{"compound": "substitutional defect Mo_S in an unsupported 2H-MoS2 sheet one monolayer thick", "method": "HSE06", "favoured charge state q for EF in the middle of the gap [e]": 0.00, "maximum stable charge state [e]": 1, "lower limit of the stable charge-state range [e]": -1}
{"compound": "isolated magnesium adatom on an unsupported 2H-WSe2 monolayer", "method": "rev-vdW-DF2", "favoured charge state q for EF in the middle of the gap [e]": 0.00}